When a neutral platinum-site vacancy (next to 3 Ag and 9 Pt) in Pt4Ag (space group R-3m) (35-atom supercell, Ag-rich conditions) is calculated with DFT-r2SCAN, the formation energy is 1.11 eV. When a neutral yttrium-site vacancy (next to 1 Cu and 6 Pd) in Y4Pd3Cu (space group Pmm2) (supercell size: 32 atoms, reference: pure elements) is calculated with DFT-PBEsol, the formation energy is 3.32 eV. We ran DFT-HSE06 on neutral tin on the iridium site (site 2 of 3) in Ca2Ir4Ga3Sn (space group P-4m2) (supercell size: 30 atoms, reference: pure elements) (remark: doubtful: it includes the strain energy of another functional's geometry) and found that its formation energy is 1.42 eV. When neutral nickel on the zinc site in BaNi3Zn2 (space group P6/mmm) (supercell size: 36 atoms, reference: pure elements) is calculated with PET-OMat-S (machine-learned potential), the formation energy is 0.56 eV. We ran DFT (LDA) on a neutral In-on-Al antisite in In3AlSb4 (space group Pm) (32-atom cell, from the pure elements) (remark: doubtful: it includes the strain energy of another functional's geometry) and found that its formation energy is -0.01 eV. When neutral zinc on the silver site in BaAgZn2 (space group R-3m) (supercell size: 32 atoms, reference: pure elements) is calculated with r2SCAN+SOC, the formation energy is -0.07 eV. When a neutral Se vacancy (site 2 of 3) in Sb6S2Se3Te4 (space group P1) (30-atom cell, from the pure elements) is calculated with HSE06+D3(BJ) (remark: doubtful: it includes the strain energy of another functional's geometry), the formation energy is 1.69 eV. When neutral indium on the tantalum site (site 2 of 2) in Ta3In2Se6 (space group C2) (supercell size: 33 atoms, reference: pure elements) is calculated with DFT-HSE06 (remark: doubtful: it includes the strain energy of another functional's geometry), the formation energy is 3.06 eV. When a neutral selenium-site vacancy (site 2 of 2) in MgCd4Se2Te3 (space group Cm) (supercell size: 30 atoms, reference: pure elements) is calculated with PET-OMat-S+D3(BJ) (machine-learned potential), the formation energy is 2.76 eV. When neutral zirconium on the hafnium site in HfZrInAl (space group P4mm) (supercell size: 32 atoms, reference: pure elements) is calculated with PET-OMat-S (machine-learned potential), the formation energy is -0.25 eV. We ran DFT-PBEsol on neutral iridium on the iron site (site 2 of 3) in VFe6Ir (space group P4/mmm) (supercell size: 32 atoms, reference: pure elements) (remark: doubtful) and found that its formation energy is 0.00 eV. We ran r2SCAN+SOC on a neutral tantalum-site vacancy (site 2 of 2) in Ta3Mo5 (space group P4/mmm) (32-atom supercell, Ta-rich conditions) and found that its formation energy is 5.03 eV. When a neutral Ba vacancy in Ba2In7Al (space group P-4m2) (30-atom cell, from the pure elements) is calculated with DFT-r2SCAN, the formation energy is 3.05 eV. When a neutral indium interstitial in In5Ga3As5Sb3 (space group Cm) (supercell size: 48 atoms, reference: pure elements) is calculated with DFT-HSE06 (remark: doubtful), the formation energy is 2.20 eV. When a neutral cobalt-site vacancy in CoAl3 (space group P42/mnm) (32-atom supercell, Al-rich conditions) is calculated with SevenNet-0 (machine-learned potential), the formation energy is -0.13 eV. When a neutral gadolinium-site vacancy (site 2 of 2) in Gd2ZnO4 (space group C2/m) (supercell size: 28 atoms, reference: pure elements) is calculated with MACE-MPA-0 (machine-learned potential), the formation energy is 12.02 eV.